{"formula": "monoclinic Ti4CO5", "sg": "C2/m", "case": "(001) facet", "xc": "r²SCAN", "surface energy [J/m2]": 0.86}
{"formula": "triclinic ZrTi2O6", "sg": "P1", "case": "(01-1) facet", "xc": "r²SCAN+U", "surface energy [J/m2]": 1.27}
{"formula": "MgSiO3 ilmenite", "case": "(2-1-13) facet", "xc": "r²SCAN", "surface energy [J/m2]": 1.26}
{"formula": "half-Heusler PrPdBi", "case": "(210) facet", "xc": "r²SCAN", "surface energy [J/m2]": 1.06}
{"formula": "orthorhombic Mn3Ga2Al2", "sg": "Cmmm", "case": "(010) facet", "xc": "r²SCAN", "surface energy [J/m2]": 1.11}
{"formula": "RbKSiO3", "sg": "Ama2", "case": "(010) surface", "xc": "r²SCAN", "remark": "perhaps lowered by a distortion", "surface energy [J/m2]": 0.52}
{"formula": "monoclinic Zn4MnSe5", "sg": "Cm", "case": "(510) facet", "xc": "r²SCAN", "surface energy [J/m2]": 0.44}
{"formula": "Sr5FeMo4O15", "sg": "C2/m", "case": "(001) surface", "xc": "r²SCAN", "surface energy [J/m2]": 1.18}
{"formula": "triclinic C12H7O3F", "sg": "P-1", "case": "(112) facet", "xc": "r²SCAN+rVV10", "surface energy [J/m2]": 0.14}
{"formula": "trigonal Co2Al", "sg": "P-3m1", "case": "(01-12) facet", "xc": "r²SCAN", "surface energy [J/m2]": 2.22}
{"formula": "monoclinic Li2In(HPO4)(PO4)", "sg": "P2_1", "case": "(111) facet", "xc": "r²SCAN", "remark": "may be polar", "surface energy [J/m2]": 0.99}
{"formula": "trigonal Nb3Mn7FeIn", "sg": "P3m1", "case": "(0001) facet", "xc": "r²SCAN", "surface energy [J/m2]": 1.70}
{"formula": "hexagonal V5Si3N", "sg": "P6_3/mcm", "case": "(11-21) facet", "xc": "r²SCAN", "surface energy [J/m2]": 2.46}
{"formula": "L21 Rh2MnPb", "case": "(110) facet", "xc": "r²SCAN", "surface energy [J/m2]": 1.25}
{"formula": "rhombohedral CaNi4O8", "sg": "R-3m", "case": "(01-15) facet", "xc": "r²SCAN", "remark": "may be polar", "surface energy [J/m2]": 0.95}
{"formula": "antiperovskite Mg3SbN", "case": "(100) facet", "xc": "r²SCAN+rVV10", "remark": "may be polar", "surface energy [J/m2]": 1.31}
{"formula": "PrFeCo4", "sg": "P-6m2", "case": "(10-11) surface", "xc": "r²SCAN", "surface energy [J/m2]": 1.98}
{"formula": "orthorhombic CuRuO4", "sg": "Pnc2", "case": "(111) facet", "xc": "r²SCAN", "surface energy [J/m2]": 0.82}
{"formula": "monoclinic Mg5VO6", "sg": "C2/m", "case": "(10-1) facet", "xc": "r²SCAN+U", "surface energy [J/m2]": 1.14}
{"formula": "MnCo5", "sg": "Cmmm", "case": "(311) surface", "xc": "r²SCAN", "surface energy [J/m2]": 2.37}
{"formula": "monoclinic Zn2Si2AsP3", "sg": "C2", "case": "(001) facet", "xc": "r²SCAN+rVV10", "surface energy [J/m2]": 1.15}
{"formula": "orthorhombic Rb2NaAu7", "sg": "Cmmm", "case": "(201) facet", "xc": "r²SCAN", "surface energy [J/m2]": 0.46}
{"formula": "Ga2Se3", "sg": "R-3c", "case": "(10-17) surface", "xc": "r²SCAN", "surface energy [J/m2]": 0.11}
{"formula": "Heusler Co2FeGe", "case": "(110) facet", "xc": "r²SCAN", "surface energy [J/m2]": 1.99}